* Cd5MgS2Te4 (#156): GW (G0W0 from r2SCAN) calculated min. direct gap 1.188 eV
* Ga3In2P3Te2Se (#25): GGA-PBEsol B0 52 GPa